{"formula": "ZnNiTcO₄", "sg": "C222₁, #20", "xc": "r²SCAN+U", "computed Eg [eV]": 1.7}
{"formula": "Th₅N₆F₂", "sg": "R-3m, #166", "xc": "DFT-HSE06", "computed Eg [eV]": 2.7}
{"formula": "Cs₂MgGeTe₂Se₂", "sg": "Cc, #9", "xc": "HSE06+D3", "computed Eg [eV]": 2.1}
{"formula": "Ge₂ON₂", "sg": "Cmc2₁, #36", "xc": "DFT-HSE06", "computed Eg [eV]": 4.5}
{"formula": "Ba₇Ta₁₆TcO₄₈", "sg": "Cm, #8", "xc": "DFT-HSE06", "computed Eg [eV]": 4.1}
{"formula": "InAlTeO6", "sg": "P-31c", "xc": "DFT-HSE06", "computed Eg [eV]": 4.0}
{"formula": "TaFeP", "sg": "Pnma, #62", "xc": "r²SCAN+rVV10", "computed Eg [eV]": 0.0}
{"formula": "Cs₂Sn₂O₃", "sg": "I2₁3, #199", "xc": "DFT-HSE06", "computed Eg [eV]": 2.2}